Calculated properties

| formula | symmetry | theory | L* (CIELAB colour) | CIELAB a* | b* value | CIELAB chroma |
|---|---|---|---|---|---|---|
| NbRuB | Pmma, #51 | r2SCAN meta-GGA | 80 | 1 | 0.00 | 1 |